Simulation summary

Within PET-OMAD-S+D3(BJ) (machine-learned potential), Sr3V2O8 in C2 (+1.6% biaxial strain in the (001) plane, other dimensions held) is found to have an elastic strain energy of 3.740 meV per atom and an average in-plane stress (tensile positive) of 2.695 GPa. Within HSE06, In3Se2 in R-3m, #166 (remark: doubtful: it includes the strain energy of another functional's geometry) is found to have a ΔE_f of -0.4 eV atom⁻¹. L12 TiRh3 (under +1.8% shear between [110] and [001]) was studied in LDA, where its density of electronic states g(E) within roughly 0.2 eV on either side of the Fermi level equals 0.900 states/eV per atom, its mean magnitude of the group velocity on the Fermi surface equals 4.144 10⁵ m/s, its elastic strain energy equals 2.753 meV per atom and its shear component of the stress tensor equals 3.671 GPa. V6OsCo in Pm-3, #200 was studied in BEEF-vdW, where its ΔE_f equals -0.2 eV atom⁻¹. URhSn5 in P4/mmm was studied in PBEsol, where its ΔE_f equals -0.2 eV atom⁻¹. OsMn2Al3 in P4/mmm, #123 was studied in PBEsol+SOC, where its density of electronic states g(E) within roughly 0.2 eV on either side of the Fermi level equals 0.838 states/eV per atom, its max. atomic spin moment m_s equals 2.041 μ_B and its largest absolute orbital contribution to an atom's magnetic moment equals 0.040 μ_B. 2H-tungsten telluride (uniaxially strained by +1.5% along [11-20]) was studied in rev-vdW-DF2, where its volume per atom equals 26 A^3/atom. Within r2SCAN, Nb2PtLi3 in Pmm2, #25 (with the lattice vectors of Nb2PtPd3) is found to have an average nearest-neighbour interatomic distance of 2.641 Å and a mean distance d_avg of the 12 nearest atoms from the Li site of 2.817 Å. Within WC, Al in Fm-3m is found to have a bulk elastic modulus of 80 GPa. In experiments on it, the bulk modulus is 75.5 GPa (293 K, 99.99% purity). Within LDA, t-elemental selenium (uniaxially strained by +4.5% along [11-20]) (remark: doubtful: it relaxed to a cell whose proportions differ from the given one's by over 8%) is found to have an electron effective mass of 0.08 m_e. Sr2CdO2I2 in C2/m, #12 was studied in RS-DDH, where its calculated bandgap equals 4.6 eV. RbKNaAs in P6_3mc, #186 was studied in HSE06, where its electron effective mass equals 0.13 m_e.